Simulation summary

YTe (P6₃/mmc, #194)
functional: SCAN
density of electronic states g(E) within roughly 0.2 eV on either side of the Fermi level: 0.668 states/eV per atom
Fermi-surface average of v_F: 3.907 10⁵ m/s

Bi₄SbO₄Br (C2/m, #12)
functional: rev-vdW-DF2
density of electronic states g(E) within roughly 0.2 eV on either side of the Fermi level: 0.079 states/eV per atom

Mn₂SeTe (P6̄m2, #187), (112̄0) in-plane biaxial strain of +1%
functional: LDA
remark: doubtful
density of electronic states g(E) within roughly 0.2 eV on either side of the Fermi level: 0.137 states/eV per atom

VNbSiN (R3m), at 4.5 GPa
functional: WC
density of electronic states g(E) within roughly 0.2 eV on either side of the Fermi level: 0.955 states/eV per atom
Fermi-surface average of v_F: 2.974 10⁵ m/s